Simulation summary

the gas-phase dissociative electron attachment e⁻ + AcOEt → OAc⁻ + C2H5, parent molecule: ethyl acetate
functional: r2SCAN-D4//ωB97X-D3(BJ)
remark: not checked against measurements
thermochemical threshold energy at 0 K: 0.38 eV

ion-pair process e⁻ + CF3OCHF2 → [CHF2O]⁻ + [CF3]⁺ + e⁻ (gas phase), parent molecule: difluoromethyl trifluoromethyl ether
functional: r2SCAN-D4//ωB97X-D3(BJ)
remark: not checked against measurements
thermochemical threshold energy at 0 K: 9.61 eV

the gas-phase dissociative ionization e⁻ + ZnEtCl → ZnEt⁺ + Cl + 2 e⁻
functional: PBE0-D3(BJ)//ωB97X-D3(BJ)
remark: not checked against measurements
thermochemical threshold energy at 0 K: 11.55 eV

gas-phase dissociative ionization e⁻ + Si(SiMe3)F3 → Si(SiMe3)F2⁺ + F + 2 e⁻
functional: r2SCAN-D4//ωB97X-D3(BJ)
remark: not checked against measurements
thermochemical threshold energy at 0 K: 13.56 eV

gas-phase dissociative electron attachment e⁻ + Ru(allyl)I(CO)3 → Ru(allyl)(CO)3⁻ + I
functional: PBE0-D3(BJ)//ωB97X-D3(BJ)
remark: not checked against measurements
thermochemical threshold energy at 0 K: 0.42 eV

dissociative ionization of gaseous SiHFCl2 into SiFCl2 + H⁺ + 2 e⁻ by electron impact
functional: B2GP-PLYP-D3(BJ)//ωB97X-D3(BJ)
remark: not checked against measurements
thermochemical threshold energy at 0 K: 17.50 eV

the gas-phase dissociative ionization e⁻ + MoMe(CO) → MoMe⁺ + CO + 2 e⁻
functional: r2SCAN-D4//ωB97X-D3(BJ)
remark: not checked against measurements
thermochemical threshold energy at 0 K: 8.66 eV

dissociative ionization of gaseous SbOF2 into SbF2 + O⁺ + 2 e⁻ by electron impact
functional: CCSD(T)//ωB97X-D3(BJ)
remark: not checked against measurements
thermochemical threshold energy at 0 K: 16.68 eV

gas-phase dissociative ionization e⁻ + GeCl2(NMe3) → GeCl(NMe3)⁺ + Cl + 2 e⁻
functional: PBE0-D3(BJ)//ωB97X-D3(BJ)
remark: not checked against measurements
thermochemical threshold energy at 0 K: 10.15 eV

dissociative electron capture by gaseous BBrI to give BI + Br⁻
functional: PBE0-D3(BJ)//ωB97X-D3(BJ)
remark: not checked against measurements
thermochemical threshold energy at 0 K: -0.02 eV

gas-phase dissociative attachment (e + GaCl2(NH3) → NH3 + GaCl2⁻)
functional: B2GP-PLYP-D3(BJ)//ωB97X-D3(BJ)
remark: not checked against measurements
thermochemical threshold energy at 0 K: -2.10 eV

dissociative ionization of gaseous PFBr into PBr + F⁺ + 2 e⁻ by electron impact
functional: B2GP-PLYP-D3(BJ)//ωB97X-D3(BJ)
remark: not checked against measurements
thermochemical threshold energy at 0 K: 22.08 eV

the gas-phase dissociative electron attachment e⁻ + Ta(NH2)2 → Ta(NH2) + NH2⁻
functional: B2GP-PLYP-D3(BJ)//ωB97X-D3(BJ)
remark: not checked against measurements; spin-contaminated
thermochemical threshold energy at 0 K: 3.81 eV

electron-induced heterolytic cleavage of gas-phase HfBr into the Hf cation and the Br anion
functional: CCSD(T)//ωB97X-D3(BJ)
remark: not checked against measurements; includes a large, rough spin-orbit shift; an atom's spin-orbit lowering may be too small
thermochemical threshold energy at 0 K: 7.55 eV

gas-phase electron-impact dissociative ionization NH + e⁻ → N⁺ + H + 2e⁻
functional: PBE0-D3(BJ)//ωB97X-D3(BJ)
remark: not checked against measurements
thermochemical threshold energy at 0 K: 18.16 eV

dissociative ionization of gaseous WF3Cl2 into WF3Cl + Cl⁺ + 2 e⁻ by electron impact
functional: B2GP-PLYP-D3(BJ)//ωB97X-D3(BJ)
remark: not checked against measurements; a ground state's spin is unsure
thermochemical threshold energy at 0 K: 16.31 eV

gas-phase electron-impact dissociative ionization e + LaO(OH) → LaO⁺ + OH + 2e
functional: B2GP-PLYP-D3(BJ)//ωB97X-D3(BJ)
remark: not checked against measurements
thermochemical threshold energy at 0 K: 9.97 eV

dissociative electron capture by gaseous PCl5 to give PCl4 + Cl⁻
functional: r2SCAN-D4//ωB97X-D3(BJ)
remark: not checked against measurements
thermochemical threshold energy at 0 K: -1.36 eV

gas-phase dissociative ionization e⁻ + W(vinyl)F5 → W(vinyl)F4⁺ + F + 2 e⁻
functional: r2SCAN-D4//ωB97X-D3(BJ)
remark: not checked against measurements
thermochemical threshold energy at 0 K: 12.49 eV

gas-phase dissociative ionization e⁻ + GeH(NMe2) → Ge(NMe2) + H⁺ + 2 e⁻
functional: B2GP-PLYP-D3(BJ)//ωB97X-D3(BJ)
remark: not checked against measurements
thermochemical threshold energy at 0 K: 16.45 eV

gas-phase dissociative electron attachment e⁻ + Rh(acac)(C4H6) → Rh(acac)⁻ + 1,3-C4H6, acac: acetylacetonato, ligand: butadiene
functional: r2SCAN-D4//ωB97X-D3(BJ)
remark: not checked against measurements; a ground state's spin is unsure
thermochemical threshold energy at 0 K: 2.64 eV

HI(g) + e⁻ → I(g) + H⁻(g)
functional: r2SCAN-D4//ωB97X-D3(BJ)
remark: not checked against measurements
thermochemical threshold energy at 0 K: 2.30 eV

dissociative ionization of gaseous SiH(NSi2H6) into Si(NSi2H6) + H⁺ + 2 e⁻ by electron impact
functional: ωB97M-V//ωB97X-D3(BJ)
remark: not checked against measurements
thermochemical threshold energy at 0 K: 16.70 eV

gas-phase dissociative electron attachment e⁻ + GeCl4(NMe3) → GeCl4⁻ + NMe3
functional: PBE0-D3(BJ)//ωB97X-D3(BJ)
remark: not checked against measurements
thermochemical threshold energy at 0 K: -1.74 eV

gas-phase electron-impact dissociative ionization e + SiBrI2 → SiBrI⁺ + I + 2e
functional: ωB97M-V//ωB97X-D3(BJ)
remark: not checked against measurements
thermochemical threshold energy at 0 K: 10.31 eV

the gas-phase dissociative ionization e⁻ + SiMe3(dmp) → SiMe3 + dmp⁺ (rearranged) + 2 e⁻, dmp: 3-dimethylaminopropyl
functional: B2GP-PLYP-D3(BJ)//ωB97X-D3(BJ)
remark: not checked against measurements
thermochemical threshold energy at 0 K: 8.66 eV

gas-phase ion-pair process e⁻ + C2H5Cl → CH2Cl⁺ + CH3⁻ + e⁻, parent molecule: chloroethane
functional: PBE0-D3(BJ)//ωB97X-D3(BJ)
remark: not checked against measurements
thermochemical threshold energy at 0 K: 12.60 eV

gas-phase dissociative ionization e⁻ + Co(CO)2(NO)(CNMe) → Co(CO)(NO)(CNMe)⁺ + CO + 2 e⁻, CNMe: methyl isocyanide
functional: B2GP-PLYP-D3(BJ)//ωB97X-D3(BJ)
remark: not checked against measurements
thermochemical threshold energy at 0 K: 7.91 eV

electron-impact ion-pair formation from gas-phase FeOF2 giving FeF2⁺ and O⁻
functional: B2GP-PLYP-D3(BJ)//ωB97X-D3(BJ)
remark: not checked against measurements; the double hybrid and the other functionals disagree; spin-contaminated; an electronic state is unsure
thermochemical threshold energy at 0 K: 10.47 eV

electron-impact ion-pair formation from gas-phase CFClI giving CFCl⁺ and I⁻
functional: PBE0-D3(BJ)//ωB97X-D3(BJ)
remark: not checked against measurements
thermochemical threshold energy at 0 K: 8.46 eV

the gas-phase dissociative ionization e⁻ + ZrCl2 → ZrCl⁺ + Cl + 2 e⁻
functional: B2GP-PLYP-D3(BJ)//ωB97X-D3(BJ)
remark: not checked against measurements
thermochemical threshold energy at 0 K: 11.90 eV

the gas-phase dissociative ionization e⁻ + SnFCl3 → SnFCl2⁺ + Cl + 2 e⁻
functional: PBE0-D3(BJ)//ωB97X-D3(BJ)
remark: not checked against measurements
thermochemical threshold energy at 0 K: 12.56 eV